Calculated properties

tetragonal FePdNi$_6$ [P4/mmm, no. 123], +4.5% (001) biaxial strain, out-of-plane dimension fixed by PBEsol => calculated band gap 0.00 eV
21R-silicon carbide, (10$\bar{1}$0) in-plane biaxial strain of -0.8% by WC => calculated band gap 1.70 eV; vs measured: unstrained SiC (21R, R3m): band gap = 2.86 eV (exciton energy gap, at 4.2 or 6 K)
trigonal Sn$_2$ZrS$_5$Se [P3m1, no. 156], cell parameters taken from Sn$_2$PtS$_5$Se by LDA => calculated band gap 0.40 eV
Ga5AlN6 [R3] by PBEsol => calculated band gap 2.26 eV
AlB5N6 [P-6m2] by HSE06 => calculated band gap 4.98 eV
trigonal Hg$_3$S$_2$Te [P3m1, no. 156] by PBE0 => calculated band gap 0.00 eV
MnFeP$_2$Se$_6$, 2D slab by r²SCAN => calculated band gap 0.00 eV
trigonal Pd$_4$Au$_3$Ag$_2$Sn$_3$ [P$\bar{3}$m1, no. 164], (11$\bar{2}$0) in-plane biaxial strain of +2.4% by r²SCAN => calculated band gap 0.00 eV